DFT results

When HfWPtS6 (P3m1) is calculated with r2SCAN (remark: doubtful: it includes the strain energy of another functional's geometry), the E_form is -0.91 eV/atom.
When NaAsSe2 (R-3m) is calculated with LDA, the E_form is -0.53 eV/atom.
When CuAgSO4 (I-4) is calculated with r2SCAN, the E_form is -0.98 eV/atom.
When La2LuSnN (P4/mmm) is calculated with HSE06 (remark: doubtful: it includes the strain energy of another functional's geometry), the E_form is -1.04 eV/atom.